When the band of the symmetric C-H stretch of CH3 bonded to Si (3 modes per cell) at the reacting site before the step O-SiMe3* + SiH2(NEt2)2 → O-SiH2(NEt2)* + SiMe3(NEt2) (earlier: SiMe3(NMe2) binds at O-H and loses NMe2 as HNMe2) on alpha-cristobalite SiO2 (101) surface carrying 4.9 × 10¹⁴ single silanols/cm² (1.6 nm² cell) is calculated with r2SCAN+rVV10 (remark: such values missed their lab check in r2SCAN+rVV10), the mean harmonic wavenumber weighted by IR intensity is 3008 cm^-1, the Morse-corrected vibrational frequency is 2882 cm^-1 and the harmonic wavenumber after deuteration (H → D) is 2162 cm^-1.